Calculated properties

With ωB97X-D3(BJ), we obtain for the transition state for the abstraction channel leading to Zn(CH3CH)(C2H5) + NH3 in the gas-phase reaction of Zn(C2H5)2 with NH2 (S = 1/2 pathway) an abs(ν_imag) of 1541 1/cm, a Hirshfeld charge of the first reactant fragment of 0.09 e and a net spin population on the first reactant fragment of 0.44.
Calculations on a Zn atom (neighbours O at 2.03, 2.08, 2.11, 2.12 and 2.14 Å; nearest metal Ga at 2.92 Å) in a-In–Ga–Zn–O with cation ratio In:Ga:Zn = 2:3:1 (sample 7, generated by quenching, no defect introduced) with r²SCAN ΔSCF (remark: not checked against measurements; a learned potential made the glass) yield a ΔE_B(Zn 2p) with respect to the pristine-film Zn average of 0.07 eV.
With r²SCAN+rVV10 on rev-vdW-DF2 geometries, we obtain for an ordered monolayer of the phosphonic acid C7H9O3P (R-PO(OH)2 → RPO3H* + ½ H2, R = benzyl) on clean Al(111) (coverage 3.63 molecules nm⁻², 1 per surface cell) (remark: not checked against measurements) a WF of the uncoated surface of 4.17 eV.
Calculations on the band of the O-H stretch of weakly hydrogen-bonded OH bonded to Si (the higher in wavenumber of 2 such; 2 modes per cell) at the reacting site before the step O-H* + Si(nPr)(OMe)3 → O-Si(OMe)3* + C3H8 on α-cristobalite SiO2(101) with 4.9 single silanols per nm² (1.6 nm² cell) with PBEsol (remark: not checked against measurements) yield an IR intensity per cell with the field normal to the surface of 2.1 km/mol.
With r²SCAN on HSE06 geometries, we obtain for a Zr–vacancy defect pair (Zr(Al)–V(N)) in AlN (charge +1, spin 1/2, about Cs symmetry, nucleus: Al with 4 N at 1.87 to 1.89 Å, 3.18 Å from the atom with the most spin, mean of 2 alike) (remark: the isotropic part lacks core polarization) an isotropic hyperfine parameter a for ²⁷Al of 6.28 MHz and a ²⁷Al anisotropic hyperfine constant b (A∥ = a + 2b) of 0.64 MHz.
Calculations on Rh on Hf's site in HfZrO4 in Pc (net spin 1 μB at charge -4 and 0 μB at charge -5, in a metastable form at charge -4) with r2SCAN (remark: it has rearranged away from the named sites; one charge is never the lowest (negative U); such energies were too low in their lab check) yield an E_opt (vertical), electron photoionization to the conduction band from charge -5 of 1.83 eV.
With HSE06 on r²SCAN geometries, we obtain for an O atom (bonded to 3 In and 1 Zn; 2.85 Å from the defect) at an O vacancy holding one H (charge +1; as H on metal; the missing O was bonded to 2 In and 1 Zn; nearest metals Zn at 1.9 Å, In at 2.2 Å, In at 2.5 Å, Zn at 3.2 Å and In at 3.2 Å) in non-crystalline In-Zn oxide of metal composition In:Zn = 5:1 (remark: such values missed their lab check; a learned potential made the glass) an oxygen-17 quadrupolar coupling C_Q of 1.54 MHz.
Calculations on the ligand transfer F* + HI → I* + HF, which hands I to a top Hf atom (originally bonded to 5 F and 1 O) on amorphous HfO2 with 6.7×10¹⁴ F atoms/cm² (1.19 nm² slab cell) with rev-vdW-DF2//r²SCAN+rVV10 (remark: r2SCAN+rVV10 missed its lab check on barriers; a more strongly bound state lies off this path; one patch of a glass that a learned potential made; the barrier may be largely the molecule's release from another site; the products lie above the transition state; the saddle covers only part of the step; the surface is metastable, as it has a lower form) yield a maximum energy climb along the path through desorption, from any state to a later one of 0.82 eV.
With RPBE//rev-vdW-DF2, we obtain for the reaction CH3CH2OH* → CH3CHOH* + H* on Mo(110) precovered with 5.3 I per nm² (1.12 nm² cell) (remark: not checked against measurements; the layer rearranges into a higher form than its reference, and a lower one may exist) a reaction energy at infinite separation of the adsorbed species of 0.82 eV.
Calculations on the band of the umbrella of SiH3 bonded to Ge (one mode per cell) at the reacting site after the step SiH4(g) → SiH3* + H* (at the two atoms of one dimer (bare Ge and bare Ge)) on otherwise Cl-terminated Ge(001)-2×1 (2.6 nm² per periodic cell) with PBEsol (remark: not checked against measurements; the product may have lower forms) yield an IR intensity per cell with the field normal to the surface of 68 km/mol.
With r2SCAN, we obtain for an In atom (bonded to 5 O; 3.04 Å from the defect) at interstitial H (charge +1; as a hydroxyl; nearest metals Zn at 2.6 Å, In at 2.7 Å, In at 3.0 Å, In at 3.0 Å and In at 3.0 Å) in amorphous In-Ga-Zn oxide (In:Ga:Zn = 2:1:1) (remark: such values missed their lab check, which had only other elements; a learned potential made the glass; includes a lasting rearrangement of the glass) a ¹¹⁵In quadrupolar coupling constant C_Q of 184 MHz and an asymmetry η_Q of the quadrupole coupling tensor of 0.35.
Calculations on an In atom (bonded to 6 O at 2.10 to 2.30 Å) in non-crystalline In2O3 (sample 5, generated by quenching, no defect introduced) with r²SCAN with semicore states (remark: such values missed their lab check, which had only other elements; a learned potential made the glass) yield a ¹¹⁵In quadrupolar coupling constant C_Q of 264 MHz.
Calculations on a single Ta adatom at an A step (with a square microfacet) of Pd(111) with transition-state theory on PBEsol (remark: the same calculation in r2SCAN+rVV10 missed its lab check on barriers; the adatom is metastable, as it's lower once it enters or rearranges the surface; the prefactor is assumed, and may be tenfold off) yield an exchange rate per path for step descent at 25 °C of 4e+07 s⁻¹, an exchange rate per path for step descent at 100 °C of 3.9e+08 s⁻¹, an exchange rate per path for step descent at 250 °C of 5.1e+09 s⁻¹ and an exchange rate per path for step descent at 400 °C of 2.1e+10 s⁻¹.
With rev-vdW-DF2, we obtain for the surface reaction CH3OH(ads) → CH3O(ads) + H(ads) on Cp-covered Ir(211) (1.6 Cp nm⁻²) (slab cell with a surface area of 1.82 nm²) an O-H separation at the saddle point for the dissociating bond of 1.37 angstrom, a rigid-slab imaginary frequency at the first-order saddle point, given as a positive number of 1065 1/cm, a net QTAIM charge on the adsorbate in the transition state of -0.20 e and a zero-point energy contribution to the forward activation barrier of -0.20 eV.
Calculations on an ordered substitutional alloy with Re occupying 1/16 of the W sites in W in Im-3m (neutral W15Re supercell, space group Pm-3m, uniaxial tension along [100], transverse stresses relaxed) with r2SCAN (remark: not checked against measurements; earlier instabilities weren't tested) yield a theoretical tensile strength, taken at the first true-stress peak of 31.0 GPa, an engineering strain corresponding to the ideal tensile strength of 13.6 % and a solute-induced relative change in the host's ideal strength in tension of -4.1 %.
With r²SCAN+rVV10, we obtain for ZnO with dual cation substitution by Li (8.33%) and Sc (8.33%) in the layered-hexagonal (h-BN-type) phase, layers held planar (stress-free, Zn40Li4Sc4O48 SQS supercell, one configuration) a CN_eff(O) of 4.4 and an average bond length l_av of O of 2.025 angstrom.
Calculations on a substitutional Cl impurity at the C site in 4H-SiC (4H polytype, charge +1, on the C site with 4 Si at 1.88 to 1.90 Å, atom: Cl with 4 Si at 2.25 to 2.62 Å, part of the defect) with r2SCAN (remark: the ground state's spin is unsure) yield a Cl Bader charge q (ground state) of -0.91 e.
With HSE06, we obtain for a substitutional Cr impurity at the Zr site in monoclinic ZrO2 (charge -1, spin 3/2, about C1 symmetry, nucleus: O with 1 Cr at 1.93 Å and 2 Zr at 2.02 to 2.14 Å, 1.93 Å from the atom with the most spin) an a_iso(¹⁷O) of 3.33 MHz, an electron–nuclear dipolar coupling constant T for ¹⁷O (A∥ = A_iso + 2T) of 1.74 MHz, an eQV_zz/h at the ¹⁷O nucleus of -2.01 MHz, an asymmetry of the EFG tensor of 0.43, a net spin within the atom's Voronoi cell of 0.024 electrons and a spin-up minus spin-down s occupation in the atom's PAW sphere of -0.001 electrons.
With harmonic transition-state theory on rev-vdW-DF2, we obtain for AlH(CH3)2* → Al(CH3)2* + H* on a NiAl(110) slab (Al/Ni-terminated) with a preadsorbed Cp coverage of 2.4 nm⁻² (slab cell with a surface area of 1.64 nm²) (remark: this method missed its lab check on clean surfaces' barriers; the layer rearranges into a higher form than its reference, and a lower one may exist; the search may have missed a lower arrangement of the layer) a log10 of the forward rate constant in s⁻¹ at 200 °C of 12.0, a log10 of the forward rate constant in s⁻¹ at 300 °C of 12.2, a log10 of the forward rate constant in s⁻¹ at 400 °C of 12.4 and a log10 k_b (s⁻¹ per site, unit coverages) at 300 °C of 12.4.
With RPBE on r²SCAN+rVV10 geometries, we obtain for one Sr atom on a substrate-free InSe single layer with an isolated Se vacancy in the uppermost Se plane (remark: not checked against measurements; a trap on the path costs more to leave; leaving the opening costs more) an energy barrier for penetration through the sheet from above, measured from the landing site of 1.01 eV and an activation energy for passing through the sheet from below, starting from the landing site of 1.68 eV.
With ωB97M-V/SMD//B3LYP-D4, we obtain for H3PO4-induced splitting of Si(OH)F2-OSiH3 (SiO2 model cluster) at its Si–O bond with H3O⁺ as co-reactant under aqueous conditions (3 extra explicit H2O, [preassociated etchant] = 1 M, associative mechanism) (remark: this method missed its lab check) a gas-phase electronic contribution to ΔG‡ at 25 °C of 6.2 kJ/mol, an implicit-solvent correction to the activation free energy at 25 °C of -19.6 kJ/mol, a ΔZPE‡ at 25 °C of 17.6 kJ/mol and a ΔH‡_thermal (25 °C, excl. ZPE) of -3.0 kJ/mol.
Calculations on an O atom (bonded to 1 Si at 1.69 Å and 2 Hf at 2.13 to 2.19 Å; 5.4 Å from the defect's centre; 3.1 Å into the amorphous HfSiO4 from the interface) at an O vacancy (charge 0; 2.8 Å into the amorphous HfSiO4 from the interface) in a stack of HfSiO4-covered Si(001) with PBEsol ΔSCF on HSE06 geometries (remark: atoms' shifts narrowly missed their lab check; one small model of the interface; includes a wider rearrangement of the stack; atoms move off their sites) yield an O 1s core-electron binding energy shift (ΔCEBE), zeroed at the interior average of the amorphous HfSiO4 film without the defect of 0.46 eV, an oxygen 1s chemical shift excluding final-state screening, referred to the average photoemission line inside the amorphous HfSiO4 film without the defect of 0.72 eV and a final-state contribution to the O 1s core-level shift relative to the mean line inside defect-free amorphous HfSiO4 of -0.26 eV.
With DLPNO-CCSD(T)/CBS//B3LYP-D4 plus ωB97M-V/SMD solvation, we obtain for aqueous-phase acidic hydrolysis of the silicon–nitrogen bond by H3O⁺ in silicon nitride modeled as the Si(NHSiH3)2F-NHSiH3 cluster (3 additional explicit water molecules, 1 M etchant, associative mechanism) (remark: this method missed its lab check; the change with temperature is unreliable; ωB97M-V's Si-N barriers are far below those from measured etch rates) a lg(k/s⁻¹) per bond from Eyring theory at 80 °C and c(etchant) = 1 mol/L of 4.5 and a lg(k/s⁻¹) per bond from Eyring theory at 160 °C and c(etchant) = 1 mol/L of 4.4.
With LAK on r²SCAN geometries, we obtain for an O atom (bonded to 1 In, 2 Ga and 1 Zn; 3.18 Å from the defect) at two interstitial H from a split H2 (charge 0; as one H on metal and a hydroxyl; the metals nearest to either H are Zn at 1.7 Å, Zn at 1.8 Å, Ga at 2.3 Å, Zn at 2.5 Å and In at 2.7 Å) in a-In–Ga–Zn–O with cation ratio In:Ga:Zn = 1:3:6 (remark: such values missed their lab check; a learned potential made the glass) an oxygen-17 quadrupolar coupling C_Q of -2.06 MHz.
Calculations on gaseous PbOF (name: fluorooxolead) with binary-encounter-Bethe (BEB) theory on G0W0 levels//ωB97X-D3(BJ) (remark: not checked against measurements; too low, as an outer core shell is left out) yield a peak position of the electron-impact ionization cross section of 84 eV.
Calculations on HCO on Rh(111) with 1.3 hfac nm⁻² preadsorbed (1.57 nm² cell, hfac: hexafluoroacetylacetonate) with rev-vdW-DF2 (remark: this method missed its lab check on clean surfaces) yield a formation energy relative to CH4(g), H2O(g) and H2(g) of 1.17 eV.
With HSE06, we obtain for an Y–Zr defect pair (Y(Al)–Zr(Al)) in α-Al2O3 (charge -1, spin 1, about C1 symmetry, nucleus: Zr with 6 O at 2.09 to 2.22 Å, part of the defect and with the most spin) (remark: hardly checked against measurements for such a metal; the orbital term is left out, and may be large; the isotropic part lacks core polarization) an axial hyperfine parameter b of ⁹¹Zr (defined by A∥ = a + 2b) of -11.6 MHz.
Calculations on substitutional scandium at the Zr site in the 180° polarization domain wall lying on (010) in Pca2_1 ZrO2 (tetragonal order reversed and polar layers in registry across the DW (local Pbca structure), defect charge -1, site (0, 0, 0) of the nonpolar reference cell, 1 defect/54 Å² of DW) with r²SCAN+rVV10 yield a shortest Sc bond length at the most stable site at the domain wall of 2.07 angstrom, an AIM charge of Sc (Bader partitioning) at its optimal site at the domain wall of 2.14 e, a shortest bond distance around Sc in the more stable domain of 2.06 angstrom and a net Bader charge of Sc in the lower-energy domain of 2.13 e.
With r2SCAN, we obtain for a germanium dangling bond with two Si back-bonds and one Ge back-bond near the SiO2/Si0.5Ge0.5(001) interface, Si0.5Ge0.5 relaxed (0.5 Å into the Si0.5Ge0.5 from interface 2, total charge 0, reaction: Ge-H + H2O → Ge-OH + H2) (remark: one path at one site in one model; the products have a lower arrangement; not checked against measurements) a back-reaction barrier, E_b,rev of 1.07 eV and an energy of reaction (final minus initial state) of 1.12 eV.
Calculations on the Ir interstitial in WSi2 in I4/mmm with r2SCAN (remark: not checked against measurements; may not be converged with the cell's size) yield an E_sol(Ir) vs. bulk Ir of 4.49 eV.
With r²SCAN on r²SCAN+rVV10 geometries, we obtain for an F atom (bonded to Si, and to Ti of the surface; one of 2 alike) of intact adsorbed SiF4 on hydroxyl-covered anatase TiO2(001) with a terminal OH density of 4.7 × 10¹⁴ cm⁻² (adsorbed at a surface density of 0.78 × 10¹⁴ per cm²) (remark: the real surface's full reconstruction is left out) a ground-state QTAIM charge of F of -0.83 e, a Bader charge of F with the core hole (hole charge included) of -0.04 e, a Bader electrons gained by the adsorbate upon core-hole creation (overestimates the charge transfer) of 0.16 and a max–min spread in initial-state F 1s chemical shifts among like atoms of 0.06 eV.
With PBEsol on r²SCAN geometries, we obtain for interstitially incorporated Rh in amorphous SrTiO3 (total charge +3, E_F halfway between the band edges, sample mean over cells with the metal at each cell's lowest-energy site) (remark: not checked against measurements; a learned potential made the glass) an E_sol vs. bulk Rh of 2.17 eV and a solution energy relative to a free rhodium atom of -4.51 eV.